{"compound": "tetragonal IrO2", "space_group": "P4_2/mnm", "system": "substitutional Ag on the O site", "method": "PBEsol on r2SCAN geometries", "remark": "not checked against measurements", "Ag impurity formation energy, referenced to bulk Ag and O2 [eV]": 6.84}
{"compound": "cubic Al", "space_group": "Fm-3m", "system": "I–vacancy complex, iodine uptake from gaseous I2 at a site bordered by 12 Al, counting the cost of creating the vacancy", "method": "PBEsol on rescaled r2SCAN geometries", "remark": "not checked against measurements", "E_sol (no ZPE) [eV]": 2.34, "solution energy E_sol with r²SCAN ZPE [eV]": 2.35}
{"compound": "an extra Li atom in amorphous Hf41Si11N48", "system": "relaxed from the largest voids, mean over sites", "method": "PBEsol on r2SCAN geometries", "remark": "not checked against measurements; a learned potential made the glass", "solution energy referenced to bulk Li [eV]": -0.62}
{"compound": "orthorhombic IrSi", "space_group": "Pnma", "system": "substitutional Li on the Ir site, chemical potentials bounded by the elemental phases or spontaneous vacancy formation, competing compounds not considered", "method": "optB86b-vdW on r2SCAN geometries", "remark": "not checked against measurements", "solution energy of Li under Ir-rich conditions, relative to bulk Li [eV]": 0.34, "solution energy of Li under Si-rich conditions, relative to bulk Li [eV]": -0.95}
{"compound": "added Ti atom in a-SiCN:H (H content 39 at.%)", "system": "charge state 0, ground-state site in each structural model, averaged over models", "method": "r2SCAN+rVV10 on r2SCAN geometries", "remark": "not checked against measurements; the glass is a bond-switching model", "solution energy referenced to bulk Ti [eV]": 0.41, "solution energy (atomic Ti reference) [eV]": -4.47}
{"compound": "cubic RuSi", "space_group": "Pm-3m", "system": "substitutional Li on the Si site", "method": "RPBE on r2SCAN geometries", "remark": "not checked against measurements; may not be converged with the cell's size", "solution energy of Li relative to bulk Li and bulk Si [eV]": -0.66}
{"compound": "an extra W atom in hydrogenated amorphous carbon (a-C:H) with 36% H", "system": "charge 0, mean over cells' lowest sites", "method": "PBEsol on r2SCAN geometries", "remark": "not checked against measurements; the glass is a bond-switching model; the glass settled further in some cells; an electronic state is unsure", "solution energy referenced to bulk W [eV]": 2.89, "solution energy (atomic W reference) [eV]": -6.25}
{"compound": "hexagonal MoC", "space_group": "P-6m2", "system": "substitutional Zn on the C site, chemical potentials bounded by the elemental phases or spontaneous vacancy formation, competing compounds not considered", "method": "optB86b-vdW on r2SCAN geometries", "remark": "not checked against measurements", "solution energy of Zn under Mo-rich conditions, relative to bulk Zn [eV]": 5.18, "solution energy of Zn under C-rich conditions, relative to bulk Zn [eV]": 5.63}
{"compound": "RhSi", "space_group": "Pnma", "system": "Ar trapped at a vacancy of Si, Ar next to 6 Rh and 4 Si, including the vacancy's formation, Ar taken from Ar gas, removed Si referred to the pure element", "method": "RPBE on rescaled r2SCAN geometries", "remark": "not checked against measurements", "E_sol (no ZPE) [eV]": 7.68, "solution energy E_sol with r²SCAN ZPE [eV]": 7.72}
{"compound": "Ta2AlC", "space_group": "P63/mmc", "system": "Os on Al's site", "method": "PBEsol on r2SCAN geometries", "remark": "not checked against measurements", "solution energy of Os relative to bulk Os and bulk Al [eV]": 1.25}
{"compound": "cubic Ag", "space_group": "Fm-3m", "system": "substitutional Ca impurity", "method": "PBEsol on r2SCAN geometries", "remark": "not checked against measurements", "solution energy of Ca relative to bulk Ca [eV]": -0.68}
{"compound": "tetragonal Ru2Al3", "space_group": "I4/mmm", "system": "substitutional Pd on the Al site, lowest-energy inequivalent site", "method": "RPBE on r2SCAN geometries", "remark": "not checked against measurements", "solution energy of Pd relative to bulk Pd and bulk Al [eV]": 1.53}
{"compound": "Mo_i in amorphous Zr2Al2O7", "system": "in charge state +6, EF = (E_VBM + E_CBM)/2, averaged over the most favourable site per cell", "method": "HSE06 on r2SCAN geometries", "remark": "not checked against measurements; a learned potential made the glass", "solution energy (atomic Mo reference) [eV]": -2.79}
{"compound": "TiAl3", "space_group": "I4/mmm", "system": "Os on Ti's site, rich limits set by the pure elements or spontaneous vacancies, ignoring other compounds", "method": "optB86b-vdW on r2SCAN geometries", "remark": "not checked against measurements", "solution energy of Os under Ti-rich conditions, relative to bulk Os [eV]": 0.60, "solution energy of Os under Al-rich conditions, relative to bulk Os [eV]": -1.01}
{"compound": "silicon-rich hydrogenated amorphous silicon nitride (SiN:H) with 13% H (modelled as Si52N56H16)", "system": "one triplet O2 molecule, at one cell's lowest site, centred 2.36 Å from the nearest atom of the undisturbed glass, closest contact O to H 2.46 Å", "method": "r2SCAN+rVV10", "remark": "not checked against measurements; the glass is a bond-switching model; the search can miss sites where the gas takes an electron or reacts", "gas insertion energy E_ins (w.r.t. the free gas, negative for binding) [eV]": -0.25, "change in zero-point energy on dissolution [eV]": 0.02}
{"compound": "TiN", "space_group": "Fm-3m", "system": "Sb on N's site, rich limits set by the pure elements or spontaneous vacancies, ignoring other compounds", "method": "PBEsol on r2SCAN geometries", "remark": "not checked against measurements", "solution energy of Sb under Ti-rich conditions, relative to bulk Sb [eV]": 8.12, "solution energy of Sb under N-rich conditions, relative to bulk Sb [eV]": 10.66}
{"compound": "cubic IrAl", "space_group": "Pm-3m", "system": "substitutional Na on the Al site", "method": "PBEsol on r2SCAN geometries", "remark": "not checked against measurements; may not be converged with the cell's size", "solution energy of Na relative to bulk Na and bulk Al [eV]": 2.08}
{"compound": "Co_i in amorphous Ta3N5", "system": "in charge state +1, EF = (E_VBM + E_CBM)/2, averaged over the most favourable site per cell", "method": "HSE06 on r2SCAN geometries", "remark": "not checked against measurements; a learned potential made the glass; the glass settled further in some cells", "solution energy (atomic Co reference) [eV]": -4.33}
{"compound": "an extra Y atom in silicon-rich hydrogenated amorphous silicon nitride (SiN:H) with 13% H", "system": "charge +1, Fermi level at mid-gap, mean over cells' lowest sites", "method": "DD-PBE0 on r2SCAN geometries", "remark": "not checked against measurements; the glass is a bond-switching model", "solution energy (atomic Y reference) [eV]": -5.17}
{"compound": "trigonal Ni2Al3", "space_group": "P-3m1", "system": "interstitial Ar, most stable site, Ar next to 4 Al and 1 Ni, host Al/Ni displaced off the lattice sites, Ar taken from Ar gas", "method": "RPBE on rescaled r2SCAN geometries", "remark": "not checked against measurements", "E_sol (no ZPE) [eV]": 6.58, "solution energy E_sol with r²SCAN ZPE [eV]": 6.62}
{"compound": "trigonal Nb2N", "space_group": "P-31m", "system": "interstitial Na", "method": "optB86b-vdW on r2SCAN geometries", "remark": "not checked against measurements", "solution energy of Na relative to bulk Na [eV]": 7.50}
{"compound": "Ta2O5 with an amorphous structure", "system": "one Ne atom, guest in the most stable position of one cell, its centre 2.55 Å from the nearest atom of the empty glass, nearest guest–host pair Ne–O at 2.63 Å", "method": "r2SCAN on r2SCAN+rVV10 geometries", "remark": "not checked against measurements; a learned potential made the glass", "gas insertion energy E_ins (w.r.t. the free gas, negative for binding) [eV]": 0.05}
{"compound": "cubic NbC", "space_group": "Fm-3m", "system": "interstitial vanadium", "method": "r²SCAN", "remark": "not checked against measurements", "solution energy of V relative to bulk V [eV]": 6.16}
{"compound": "GeS2 with an amorphous structure", "system": "one N2 molecule, guest in the most stable position of one cell, its centre 3.32 Å from the nearest atom of the empty glass, nearest guest–host pair N–S at 3.13 Å", "method": "rev-vdW-DF2 on r2SCAN+rVV10 geometries", "remark": "not checked against measurements; a learned potential made the glass", "gas insertion energy E_ins (w.r.t. the free gas, negative for binding) [eV]": -0.19}